Calculated properties

TiV2 (110) surface (I4/mmm), 4.3 Å thin film by r2SCAN+D3(BJ)-ATM → E_surf 2.61 J/m²
HgSbAs (P3m1), (11-20) surface, 15.8 Å film by PBEsol → E_surf 0.44 J/m²
orthorhombic inverse perovskite Sr3SiO (100) surface, 14.1 Å thin film by BEEF-vdW (remark: doubtful: it includes the strain energy of another functional's geometry) → E_surf 0.59 J/m²
Sr2Ag2ZrS5 (010) surface (C2/m), 5.8 Å thin film by optB88-vdW → E_surf 0.96 J/m²
ordered MgS0.8Se0.2 (100) surface (I4/mmm), 5.6 Å thin film by PBEsol → E_surf 1.09 J/m²
TiAgIn (C2/m), (100) surface, 14.3 Å film by SevenNet-l3i5 (machine-learned potential) → E_surf 1.17 J/m²
ZnTa2O6 (Imm2), (100) surface, 8.4 Å film by MACE-MPA-0 (machine-learned potential) → E_surf 0.88 J/m²
Ti3Cu2Ga (P4/mmm), (110) surface, 7.9 Å film by mBEEF (remark: doubtful: it includes the strain energy of another functional's geometry) → E_surf 1.76 J/m²